Computed values

PET-OMat-S (machine-learned potential) predicts that a neutral In antisite on the Ti site in Ti$_{4}$AgIn$_{3}$ (I4/mmm, #139) (32-atom cell, from the pure elements) has a defect formation energy of 0.5 eV. WC gives a neutral missing Se atom (site 4 of 4) in a sheet of Hf$_{3}$TiSe$_{8}$ (36-atom cell, from the pure elements) (remark: doubtful: it includes the strain energy of another functional's geometry) a defect formation energy of 2.8 eV. HSE06 hybrid DFT predicts that neutral interstitial In in In$_{2}$Ga$_{2}$S$_{3}$Te (Pm, #6) (32-atom cell, from the pure elements) (remark: doubtful: it includes the strain energy of another functional's geometry) has a defect formation energy of 2.1 eV. HSE06 hybrid DFT gives a neutral missing Se atom in Cd$_{2}$GeSe$_{4}$ (I-42m, #121) (35-atom cell, from the pure elements) a defect formation energy of 2.0 eV.